Computed values

compound & space group & system & method & remark & result \\
\hline
(101) NiIr$_{4}$W$_{5}$ surface & P4/mmm & 10.8 Å film & SOGGA & doubtful: it includes the strain energy of another functional's geometry & surface energy γ 3.78 J/m^2 \\
stannite-type SnHgCu$_{2}$Se$_{4}$ & - & Hf-for-Sn substitution (Hf$_{Sn}$), 1 in 4 & PBEsol & - & substitutional energy -1.60 eV \\
FeCo3Ga2 & P-3m1 & Mn substituting for Fe, 25% Mn & HSE06 & doubtful: the cells may be in different spin or electronic states, so their differences needn't come from the stated change & near-Fermi-level density of states (DOS, window half-width ≈ 0.4 eV) 0.352 states/eV per atom; spin polarisation of the electronic states near the Fermi level -35.16 %; total spin magnetic moment of the cell 32.04 μ_B; maximum local spin moment 3.948 μ_B \\
NiScSi$_{3}$ & Cmmm & neutral Si vacancy (V$_{Si}$) (site 3 of 3), 50-atom cell, from the pure elements & PBEsol & - & ΔE$_{f}$ 2.42 eV \\
Ta3Mo3C4 & P4mm & neutral Ta vacancy (site 1 of 3), 40-atom cell & HSE06 & - & near-Fermi-level density of states (DOS, window half-width ≈ 0.4 eV) 0.348 states/eV per atom \\
CoRhHfSc & F$\bar{4}$3m & - & PBEsol & - & bulk modulus 158 GPa \\
Sr$_{4}$SSe$_{3}$ & P2/c & neutral S vacancy (V$_{S}$), 32-atom cell & HSE06 & - & calculated largest gap near E$_{F}$ 2.119 eV; calculated highest occupied to lowest unoccupied eigenvalue gap 0.700 eV \\
Sn$_{2}$MnMg$_{3}$Br$_{18}$ & P$\bar{1}$ & - & r²SCAN & - & heat of formation -1.15 eV atom⁻¹ \\
Al$_{3}$GaCu$_{4}$Y$_{2}$ & C222 & Zn-for-Al substitution (Zn$_{Al}$) (4-fold site), 1 in 9 & PBEsol & - & substitutional energy 0.49 eV \\
cubic BAs & - & Mn-for-B substitution (Mn$_{B}$), 1 in 27 & TASK & - & total spin magnetic moment of the cell 4 μ_B; maximum local spin moment 3.789 μ_B \\
(100) Ni$_{2}$YbSi$_{2}$ surface & I4/mmm & 5.8 Å film & HSE06 & - & vacuum work function 3.94 eV \\
InFeMn$_{2}$N & P4/mmm & neutral In vacancy (V$_{In}$), 30-atom cell, from the pure elements & TM & doubtful: it includes the strain energy of another functional's geometry & ΔE$_{f}$ 2.08 eV \\
CoPt3Ni2Al6 & C2/m & - & HSE06 & not the ground state & near-Fermi-level density of states (DOS, window half-width ≈ 0.4 eV) 0.244 states/eV per atom; spin polarisation of the electronic states near the Fermi level -1.69 %; maximum local spin moment 1.731 μ_B \\
monoclinic Li-Zn-Ag-Cu compound Li10ZnAgCu2 & C2 & - & PBEsol & - & average volume per atom 15.1 Å³/atom \\
(0001) In$_{2}$Pd$_{2}$Sc surface & P$\bar{3}$m1 & 10.9 Å film & r²SCAN & - & near-Fermi-level density of states (DOS, window half-width ≈ 0.2 eV) 0.315 states/eV per atom \\
Zn$_{2}$Cd$_{4}$S$_{5}$Te & P3m1 & neutral Zn vacancy (V$_{Zn}$) (next to 4 S), 36-atom cell, from the pure elements & PET-OMat-S (machine-learned potential) & - & ΔE$_{f}$ 3.33 eV \\
(110) Ba$_{2}$SeTe surface & P4/mmm & 16.9 Å film & HSE06 & - & nearest-neighbor distance averaged over all atoms 3.349 Å; vertical distance between the film's topmost and bottommost nuclei 14.03 Å; smallest interatomic separation 3.228 Å \\
(110) GaMn$_{2}$Mo surface & P4/mmm & 6.3 Å film & r²SCAN & doubtful & surface energy γ 1.67 J/m^2 \\
CrSeBr & P3m1 & - & r²SCAN & - & maximum local spin moment 3.190 μ_B \\
TaPtS2Se2 & Cm & - & r²SCAN & doubtful: it includes the strain energy of another functional's geometry & heat of formation -0.69 eV atom⁻¹ \\
(010) CrNa$_{2}$F$_{4}$ surface & P2$_{1}$/c & 18.7 Å film & PBEsol & - & CBM depth below vacuum 1.51 eV \\
Rb2SiH5F & I4mm & (100) surface, 8.6 Å film & PET-MAD-S 1.6+D3(BJ) (machine-learned potential) & - & surface energy γ 0.31 J/m^2 \\
Nb$_{2}$Zr$_{4}$C$_{3}$N$_{3}$ & C2/m & W-for-Zr substitution (W$_{Zr}$), 1 in 12 & vdW-DF3-opt1 & - & near-Fermi-level density of states (DOS, window half-width ≈ 0.4 eV) 0.285 states/eV per atom \\
Sc2HfIr2 & P-3m1 & - & r²SCAN & - & unit-cell edge length a 4.475 Å; c-axis lattice parameter 5.679 Å \\